Computed values

According to PBEsol+D3(BJ), GaB4As5 in Imm2 has a reciprocal of the direction-averaged inverse hole effective mass of 0.268 m₀. According to SOGGA11, Ba2AlGa3O8 in P3 (remark: doubtful) has a reciprocal of the direction-averaged inverse hole effective mass of 3.211 m₀. At the r2SCAN+D3(BJ) level, a 2D form of RhClI2 in C2/m (1 layer) shows a reciprocal of the direction-averaged inverse hole effective mass of 3.750 m₀. At the r2SCAN+D3(BJ) level, SnCdK2S4 in I-42m shows a reciprocal of the direction-averaged inverse hole effective mass of 1.124 m₀. According to DFT (LDA), HgMg2Se2Te in Cmc2_1 has a reciprocal of the direction-averaged inverse hole effective mass of 0.325 m₀. According to DFT (r2SCAN), Ta2BaSe6 in C2/m has a reciprocal of the direction-averaged inverse hole effective mass of 0.408 m₀. At the DFT (LDA) level, a 2D form of Sn3S5Se in P31m (1 layer) shows a reciprocal of the direction-averaged inverse hole effective mass of 0.419 m₀. At the r2SCAN+D3(BJ) level, a 2D form of SbSeCl in C2/m (1 layer) shows a reciprocal of the direction-averaged inverse hole effective mass of 0.759 m₀. At the DFT-PBEsol level, GaBiO3 in Pnma shows a reciprocal of the direction-averaged inverse hole effective mass of 1.190 m₀, a G_Hill of 73.90 GPa, a Hill-averaged Young's modulus of 194.6 GPa, a ν_VRH of 0.317 and a longitudinal sound velocity v_l (polycrystalline) of 5.443 km s⁻¹. At the WC level, RhAsP in P2_1/c shows a reciprocal of the direction-averaged inverse hole effective mass of 0.240 m₀. At the DFT (LDA) level, InTlB2O6 in R-3 shows a reciprocal of the direction-averaged inverse hole effective mass of 1.447 m₀. At the optPBE-vdW level, Pb6STe5 in P-3m1 shows a reciprocal of the direction-averaged inverse hole effective mass of 0.136 m₀. At the DFT-PBEsol level, BiCuBaTe3 in P2_1/m (remark: doubtful) shows a reciprocal of the direction-averaged inverse hole effective mass of 0.836 m₀. At the DFT-PBEsol level, MgCa2Te3 in Immm shows a reciprocal of the direction-averaged inverse hole effective mass of 0.327 m₀ and a median photon energy hν for optical transitions of 4.505 eV. At the DFT-PBEsol level, GaIn3Sr2S8 in P222 shows a reciprocal of the direction-averaged inverse hole effective mass of 0.887 m₀, a median photon energy hν for optical transitions of 5.558 eV and a ΔH_mix relative to SrIn2S4 (I422) and SrGa2S4 (I422) of 6.582 meV per atom. According to vdW-DF3-opt1, GaAl2Li3S6 in Cm (remark: doubtful) has a reciprocal of the direction-averaged inverse hole effective mass of 0.623 m₀. According to optB88-vdW, Al2CuAgSe4 in Amm2 has a reciprocal of the direction-averaged inverse hole effective mass of 0.328 m₀. According to DFT-PBEsol, Cs2AgAuCl6 in I4/mmm has a reciprocal of the direction-averaged inverse hole effective mass of 0.292 m₀, a G_Hill of 9.31 GPa, a Hill-averaged Young's modulus of 24.02 GPa, an elastic constant C11 of 37.18 GPa, an elastic constant C12 of 20.61 GPa and an elastic constant C13 of 6.80 GPa. According to HSE06+D3(BJ), InGeS3 in C2/m (remark: doubtful) has a reciprocal of the direction-averaged inverse hole effective mass of 0.827 m₀. According to DFT (r2SCAN), SnCd2HgSe4 in I-4 has a reciprocal of the direction-averaged inverse hole effective mass of 0.726 m₀ and a ΔH_mix relative to SnHg3Se4 (I-42m) and SnCd3Se4 (I-42m) of 2.824 meV per atom. At the DFT (r2SCAN) level, Ga2Te5 in I4/m (remark: doubtful) shows a reciprocal of the direction-averaged inverse hole effective mass of 0.470 m₀. According to DFT (r2SCAN), Ga3In2P4As in Imm2 has a reciprocal of the direction-averaged inverse hole effective mass of 0.195 m₀. According to DFT (LDA), Zn3Cd2MgS6 in P31m has a reciprocal of the direction-averaged inverse hole effective mass of 0.439 m₀. According to WC, Ag2CaS2 in P-3m1 has a reciprocal of the direction-averaged inverse hole effective mass of 0.344 m₀. According to r2SCAN+D3(BJ), a 2D form of ZnYPS in R-3m (1 layer) has a reciprocal of the direction-averaged inverse hole effective mass of 0.227 m₀. At the DFT (LDA) level, a 2D form of CrS2 in R3m (3 layers) shows a reciprocal of the direction-averaged inverse hole effective mass of 2.045 m₀. At the r2SCAN+D3(BJ) level, ZnSr3Hg4O8 in R-3m (remark: doubtful) shows a reciprocal of the direction-averaged inverse hole effective mass of 2.295 m₀. According to DFT (LDA), SnRbCl2I in P-1 (remark: doubtful) has a reciprocal of the direction-averaged inverse hole effective mass of 0.451 m₀. At the DFT (LDA) level, Mo2SeTe3 in C2/m shows a reciprocal of the direction-averaged inverse hole effective mass of 2.378 m₀. According to HLE17, TiCu2MgS4 in I-4 has a reciprocal of the direction-averaged inverse hole effective mass of 1.604 m₀. At the DFT (r2SCAN) level, BaGe7As3P9 in P1 (remark: doubtful) shows a reciprocal of the direction-averaged inverse hole effective mass of 0.466 m₀. At the LDA+U level, a 2D form of V2NiF12 in P-1 (2 layers) (remark: doubtful) shows a reciprocal of the direction-averaged inverse hole effective mass of 4.934 m₀.